{"compound": "Ru4Al3B2", "space_group": "P4/mmm", "system": "Ge substituting for Al (next to 2 Al, 4 B and 8 Ru), 1 in 12", "method": "HSE06 hybrid DFT", "density of states within about 0.4 eV of the Fermi level [states/eV per atom]": 0.139}
{"compound": "ZrNbCN", "space_group": "Pmm2", "method": "r2SCAN+rVV10", "density of states within about 0.4 eV of the Fermi level [states/eV per atom]": 0.315}
{"compound": "trigonal Mg₃Y₃IrAgCu", "space_group": "P3, trigonal", "method": "AM05", "density of states within about 0.4 eV of the Fermi level [states/eV per atom]": 0.761}
{"compound": "tetragonal Fe₂PdNi", "space_group": "I4/mmm, tetragonal", "system": "point defect Al_{Fe}, 1 out of 16", "method": "r2SCAN meta-GGA", "density of states within about 0.4 eV of the Fermi level [states/eV per atom]": 0.565, "spin polarisation near the Fermi level [%]": -54.71, "net spin moment of the cell [μB]": 51.67, "largest spin moment on one atom [μB]": 3.028}
{"compound": "Zr15SnNb4C8N12", "space_group": "Cm", "method": "HSE06 hybrid DFT", "density of states within about 0.4 eV of the Fermi level [states/eV per atom]": 0.221}
{"compound": "MoPt6Pd", "space_group": "P4/mmm", "system": "neutral Pd-on-Mo antisite, 32-atom cell", "method": "DFT (PBEsol)", "density of states within about 0.4 eV of the Fermi level [states/eV per atom]": 1.065}
{"compound": "ZrNbMo", "space_group": "Imma", "system": "W substituting for Mo, 12.5% W", "method": "HSE06 hybrid DFT", "density of states within about 0.4 eV of the Fermi level [states/eV per atom]": 0.925}
{"compound": "NpAsSe", "space_group": "P4/nmm", "system": "neutral As vacancy, 24-atom cell", "method": "DFT-LDA", "density of states within about 0.4 eV of the Fermi level [states/eV per atom]": 2.104, "spin polarisation near the Fermi level [%]": 90.58, "largest spin moment on one atom [μB]": 3.381}
{"compound": "AgIn3Sn2S8", "space_group": "R3m", "system": "Te substituting for S (next to 1 Ag, 2 In and 1 Sn), 1 in 16", "method": "HSE06 hybrid DFT", "remark": "doubtful: the average over energy may be far from the value at the Fermi level itself, and can even change the other way", "density of states within about 0.4 eV of the Fermi level [states/eV per atom]": 0.042}
{"compound": "HfTa2NbN4", "space_group": "P3m1", "system": "neutral Hf-on-Nb antisite, 32-atom cell", "method": "HSE06 hybrid DFT", "density of states within about 0.4 eV of the Fermi level [states/eV per atom]": 0.159}
{"compound": "V3B2", "space_group": "P4/mbm", "system": "Sn substituting for V (12-fold site), 1 in 18", "method": "r2SCAN meta-GGA", "density of states within about 0.4 eV of the Fermi level [states/eV per atom]": 0.377}
{"compound": "trigonal HfZr₃STe₇", "space_group": "P3m1, trigonal", "system": "neutral point defect V_{Zr} (site 2 of 3), calculated in a cell of 48 atoms", "method": "r2SCAN+D3(BJ)", "density of states within about 0.4 eV of the Fermi level [states/eV per atom]": 0.308}
{"compound": "HfNiP", "space_group": "Pnma", "system": "Y substituting for Hf, 1 in 8", "method": "DFT (PBEsol)", "density of states within about 0.4 eV of the Fermi level [states/eV per atom]": 0.486}
{"compound": "tetragonal Pt₂AuCu₉", "space_group": "P4/mmm, tetragonal", "system": "neutral point defect Cu_{Au}, calculated in a cell of 48 atoms", "method": "DFT (PBEsol)", "density of states within about 0.4 eV of the Fermi level [states/eV per atom]": 0.349}
{"compound": "NdRu4Sb12", "space_group": "Im-3", "system": "Pd substituting for Ru, 12.5% Pd", "method": "HISS", "density of states within about 0.4 eV of the Fermi level [states/eV per atom]": 0.077, "spin polarisation near the Fermi level [%]": 44.37, "net spin moment of the cell [μB]": 6, "largest spin moment on one atom [μB]": 3.109}
{"compound": "hexagonal Th₅Pb₃", "space_group": "P6₃/mcm, hexagonal", "system": "point defect Y_{Th} (8-fold site), 1 out of 20", "method": "r2SCAN meta-GGA", "density of states within about 0.4 eV of the Fermi level [states/eV per atom]": 0.797}